Simulation summary

| formula | space group | case | method | result |
|---|---|---|---|---|
| Ca1 H4 K1 Rb1 | I4mm, no. 107 | neutral Ca-site vacancy, 35-atom host supercell | DSH | calculated widest DOS gap near the Fermi level E_F 2.109 eV; total spin moment m_s of the cell 2 μ_B; highest spin magnetic moment among all atomic sites 0.325 μ_B |
| Al6 As1 Sb5 | Pmm2, no. 25 | - | HSE | calculated widest DOS gap near the Fermi level E_F 1.463 eV; calculated HOMO-LUMO gap 1.463 eV |